Simulation summary

According to DFT-HSE06, In3AuCa (space group I4mm) has a lowest q = 0 optical phonon frequency ν_opt (minus sign if imaginary) of 51.98 1/cm.
At the DFT-PBEsol level, Fe4W (space group I4/m) (remark: doubtful) shows a lowest q = 0 optical phonon frequency ν_opt (minus sign if imaginary) of 171.3 1/cm.
At the MACE-MPA-0 (machine-learned potential) level, Ga2Al4N3As3 (space group Cm) (remark: doubtful: it relaxed to a cell whose proportions differ from the given one's by over 8%) shows a lowest q = 0 optical phonon frequency ν_opt (minus sign if imaginary) of 60.83 1/cm.
According to r²SCAN+D3(BJ), C7H6N4S (space group P-1) (at 0.5 GPa) has a lowest q = 0 optical phonon frequency ν_opt (minus sign if imaginary) of 53.74 1/cm.
According to DFT-PBEsol, scheelite-type rubidium perrhenate has a lowest q = 0 optical phonon frequency ν_opt (minus sign if imaginary) of 42.07 1/cm, a ⟨ε∞⟩ of 2.681, a static refractive index n(0) averaged over directions of 1.637 and a birefringence (ne − no) of 0.030.
At the DFT-r2SCAN level, Ge3Si (space group P21/m) (+2% biaxial strain in the (001) plane, other dimensions held) shows a lowest q = 0 optical phonon frequency ν_opt (minus sign if imaginary) of 68.83 1/cm.
At the MACE-MPA-0 (machine-learned potential) level, Mo2V3Hf2 (space group R-3m) shows a lowest q = 0 optical phonon frequency ν_opt (minus sign if imaginary) of 80.04 1/cm.
At the DFT-PBEsol level, Zn3MgSr4Ge4 (space group Imm2) shows a lowest q = 0 optical phonon frequency ν_opt (minus sign if imaginary) of 59.29 1/cm.
At the DFT-PBEsol level, In3Cu2Co (space group P-3m1) shows a lowest q = 0 optical phonon frequency ν_opt (minus sign if imaginary) of 71.08 1/cm.
According to PET-OMat-S (machine-learned potential), Al9Cu4Ni2 (space group P-3m1) has a lowest q = 0 optical phonon frequency ν_opt (minus sign if imaginary) of 67.94 1/cm.
At the PET-OMat-S+D3(BJ) (machine-learned potential) level, C4HClN2S2 (space group P2_1/c) (at 0.5 GPa) shows a lowest q = 0 optical phonon frequency ν_opt (minus sign if imaginary) of 28.51 1/cm.
According to DFT-HSE06, NiB4 (space group R-3m) has a lowest q = 0 optical phonon frequency ν_opt (minus sign if imaginary) of 286.0 1/cm.
According to GAM, rock-salt TlCl (space group Fm-3m) (+1% biaxial strain in the (110) plane) has a lowest q = 0 optical phonon frequency ν_opt (minus sign if imaginary) of 56.71 1/cm, a ⟨ε∞⟩ of 3.745 and a static refractive index n(0) averaged over directions of 1.935. Experiment gives unstrained TlCl (Pm-3m) an electronic permittivity of 5.19 and a refractive index of 2.198 (at 750 nm, 298 K).
According to PET-MAD-S 1.6 (machine-learned potential), CsCdInP2 (space group C2/m) has a lowest q = 0 optical phonon frequency ν_opt (minus sign if imaginary) of 35.80 1/cm.
At the DFT-PBEsol level, Ba4Ta2O9 (space group P63/m) shows a lowest q = 0 optical phonon frequency ν_opt (minus sign if imaginary) of 37.46 1/cm, a ⟨ε∞⟩ of 3.944, a static refractive index n(0) averaged over directions of 1.986 and a birefringence (ne − no) of -0.124.
At the SevenNet-l3i5 (machine-learned potential) level, Au5Mo (space group P-62m) shows a lowest q = 0 optical phonon frequency ν_opt (minus sign if imaginary) of 41.75 1/cm.
According to PET-OMat-S (machine-learned potential), AgSi2AsP2 (space group Cc) has a lowest q = 0 optical phonon frequency ν_opt (minus sign if imaginary) of 48.21 1/cm.
At the DFT-PBEsol level, AlAg7 (space group Fm-3m) shows a lowest q = 0 optical phonon frequency ν_opt (minus sign if imaginary) of 52.00 1/cm.
According to DFT-r2SCAN, Fe2NiSn (space group P4/mmm) (on the lattice of Ir2NiSn) has a lowest q = 0 optical phonon frequency ν_opt (minus sign if imaginary) of 86.92 1/cm.
According to DFT-r2SCAN, Pb2AgLiS3 (space group Cm) has a lowest q = 0 optical phonon frequency ν_opt (minus sign if imaginary) of 37.77 1/cm, a ⟨ε∞⟩ of 8.456 and a static refractive index n(0) averaged over directions of 2.908.
According to DFT-PBEsol, Hg2Sr3P4 (space group C2/m) has a lowest q = 0 optical phonon frequency ν_opt (minus sign if imaginary) of 53.95 1/cm.
At the DFT-r2SCAN level, MgZn2SeTe2 (space group P3m1) shows a lowest q = 0 optical phonon frequency ν_opt (minus sign if imaginary) of 40.46 1/cm.
According to EAM (force field), Pt4PdNi5 (space group P4/mmm) has a lowest q = 0 optical phonon frequency ν_opt (minus sign if imaginary) of 40.71 1/cm.
At the PET-OMat-S (machine-learned potential) level, Rh3IrZr2 (space group R-3m) shows a lowest q = 0 optical phonon frequency ν_opt (minus sign if imaginary) of -77.78 1/cm.